DFT results

Compound & System & Theory & Remark & γ$_{surf}$ (mean of both faces) [J m⁻²] & Relative energy ΔE referenced to monoclinic P21/c bulk [meV per cation] & E(parent bulk) − E(monoclinic P21/c bulk) [meV per cation] & Absolute electrostatic potential energy difference between the vacuum regions on either side of the slab [eV] \\
\hline
a free-standing (010) film of 6 cation layers cut from antipolar orthorhombic (Pbca) Hf0.5Zr0.5O2 & indexed on a 10.0 × 5.2 × 5.1 Å cell, Hf and Zr in alternate planes, bare & r2SCAN+rVV10 & not checked against measurements & 2.09 & 573.3 & 21.6 & 0.90 \\